Calculated properties

| Formula | Space group | Method | v_L (polycrystal) [km s⁻¹] | Transverse acoustic velocity v_T in polycrystalline form [km s⁻¹] | Debye characteristic temperature from elastic data [K] |
|---|---|---|---|---|---|
| Ca3MgAsSe2Cl | Immm | DFT-PBEsol | 5.021 | 2.945 | 336.9 |